r2SCAN run on La2AuGa7 (P4mm, tetragonal) finished: resistivity–mean free path product along the worst axis = 41.3 ×10⁻¹⁶ Ω m²
r2SCAN run on CdSO3 (P21/c) finished: energy above hull (E_hull) = 106 meV/atom, E_coh = 3.86 eV per atom, crystal density = 4.61 g cm⁻³
r2SCAN run on Sc4RuZnGa2 (R-3m, rhombohedral) finished: volume-normalized absorption cross section of a small nanosphere in water (400–700 nm) = 13 μm²/μm³, volume-normalized absorption cross section of a small nanosphere in water (700–1350 nm) = 6.1 μm²/μm³
r2SCAN+rVV10 shifted to the HSE06 gap run on C17H15ClCuN2O2 (P-1, triclinic) finished: direct absorption onset at α = 1 μm⁻¹ = 3.16 eV, theoretical absorption threshold measured from the band-gap energy = 0.33 eV, direct absorption onset at α = 10 μm⁻¹ = 4.17 eV, linear absorption coefficient (direct transitions, 589 nm) = 0.00 per μm, maximum theoretical PV efficiency for a 0.5-micrometer-thick absorber (direct absorption only) = 2.4 %
r2SCAN run on CaPt2B (P6_222, hexagonal) finished: V/N = 16.3 A^3/atom
r2SCAN run on VAgAu4 (Pmmm, orthorhombic) finished: Bader partial charge averaged over V sites = 1.23 e, Bader partial charge averaged over Ag sites = 0.25 e, Bader partial charge averaged over Au sites = -0.37 e
r2SCAN+rVV10 run on C4H2P2OCl4 (P-42_1m, tetragonal) finished: energy offset between the first and second valence bands = 0.00 eV
r2SCAN run on Ba4Ag (P4/nbm, tetragonal) finished: V/N = 54.1 A^3/atom
r2SCAN+rVV10 run on Na3TbBi2Se6 (C2/m) finished: V/N = 26.0 A^3/atom
r2SCAN run on Ba8PtAu2Zn (P2/m, monoclinic) finished: resistivity–mean free path product along the worst axis = 48.3 ×10⁻¹⁶ Ω m², transport spin polarisation = -2 %
r2SCAN+rVV10 run on BSeF (P3m1, trigonal) finished: band-gap shift per unit pressure = 1.7 meV/GPa, theoretical dE_g/d ln V = -0.04 eV, theoretical change in the smallest direct energy gap per unit volumetric strain = -1.42 eV, bulk modulus = 24.4 GPa
r2SCAN run on TaFe2Al5 (I4/mmm) finished: average Bader volume per Ta atom = 23.9 Å3, average Bader volume per Fe atom = 18.2 Å3, average Bader volume per Al atom = 10.4 Å3